Computed values

## clean Ge(100)-p(2×2) with buckled dimers, surface Ge atom (bonded to 3 Ge, and to C of the adsorbate; 0.6 Å below the adsorbate-free surface's top heavy atom) beside reacted Mo(CO)6 (split into C5MoO5 (on Ge) and CO (on Ge)), coverage 0.78 per nm²
r2SCAN+rVV10 results
remark: other products may be lower
min. Ge-Ge bond distance: 2.48 Å
upper end of the Ge–Ge bond-length range: 2.60 Å
r(Ge_surf–C_ads): 1.97 Å